First-principles data

- ZnAuCa4 (P4/mmm), (101) surface plane, film thickness 10.5 Å: HSE (remark: doubtful: it includes the strain energy of another functional's geometry) surface energy 0.79 J/m2
- HP-SnPdLa, (10-10) surface plane, film thickness 19.7 Å: r²SCAN surface energy 1.12 J/m2